At the LAK level, NaC in P-6m2 shows a calculated band gap E_g of 0.0 eV.

According to DFT-PBEsol, Ga2AsSb in Aem2 (remark: doubtful: the gap is so narrow that the bands may be crossed or inverted) has a calculated band gap E_g of 0.0 eV. When GaAs0.5Sb0.5 (alloy, F-43m) is measured, the band gap is 0.81 eV.